Calculated properties

| Formula | Case | Theory | Remark | O 1s core-level binding energy shift relative to the O average in the defect-free film [eV] |
|---|---|---|---|---|
| amorphous InGaZnO4 of low density (5.53 g/cm³) | O atom (neighbours Ga at 1.85 Å (which has 4 O), Zn at 2.06 Å (5 O), In at 2.18 Å (5 O); 1.74 Å from the defect) at an O vacancy (charge +2; the missing O was bonded to 2 In and 2 Zn; nearest metals In at 2.0 Å, Zn at 2.5 Å, In at 2.6 Å, Zn at 3.1 Å and Zn at 3.3 Å) | HSE06 ΔSCF on r²SCAN geometries | not checked against measurements; a learned potential made the glass; includes a lasting rearrangement of the glass; without the cell's charged background, about 0.2 eV higher per unit of positive charge | 0.06 |